{"formula": "SiH2Cl2 on Cl-terminated Ge(111), all top-layer Ge dangling bonds capped by Cl", "case": "molecular adsorption, coverage 0.80 nm⁻²", "xc": "r²SCAN+rVV10", "shortest adsorbate-surface Cl···Cl contact (non-bonded) [Å]": 3.62, "largest change in d(Si–Cl) from the free to the adsorbed molecule [Å]": 0.002, "largest change in d(Si–H) from the free to the adsorbed molecule [Å]": 0.000}